Calculated properties

crystal	system	theory	valence band maximum below the vacuum level [eV]
hexagonal lutetium sesquioxide (10-11)	thickness t = 8.1 Å	vdW-DF-C09	5.51